ZrSiTe (space group P4/nmm) by optB88-vdW => formation energy from the elements -0.80 eV atom⁻¹
LiKBr$_{2}$ (space group Cmcm) by HSE => calculated E$_{g}$ 5.64 eV
BaB$_{2}$O$_{4}$ (space group R$\bar{3}$c), temperature: 300 by Boltzmann equation in r2SCAN => ⟨Γ/ω⟩ (phonon BTE, r2SCAN, 300 K) 8.8 %
MgLu$_{2}$Se$_{4}$ (space group Fd$\bar{3}$m) by r2SCAN+rVV10 => m$_{e}$* 0.40 m_e
zircon-type LuPO$_{4}$ by HSE06, on the structure from r2SCAN => electronic contribution to the relative permittivity at the HSE06 level 3.06
monoclinic RbAsS2 (space group C2/c) by r2SCAN, of the electrons alone, at long wavelengths => birefringence Δn 1.026, refractive index 2.195
ThLi$_{2}$As$_{2}$ (space group P$\bar{3}$m1) by HSE06+D3 => optical permittivity ε$_{opt}$ 10.15, frequency of the lowest Γ-point optical mode 130 cm-1, frequency of the highest optical mode at the Γ point (LO–TO splitting included) 429 cm-1
ZnHgLi$_{2}$ (space group Fm$\bar{3}$m) by r2SCAN+rVV10 => average volume per atom 15.6 Å^3/atom
LiPF$_{6}$ (space group R$\bar{3}$) by r²SCAN => average volume per atom 10.7 Å^3/atom
Tl4ZrS4 (space group P-1) by r2SCAN+rVV10 => net magnetization 0.00 μ_B/atom
AcRu2As2 (space group I4/mmm) by r2SCAN+rVV10 => net magnetization 0.00 μ_B/atom
ZrO$_{5}$S (space group I$\bar{4}$m2) by r²SCAN (remark: without LO-TO splitting) => highest-frequency Γ mode without LO–TO splitting 1102 cm-1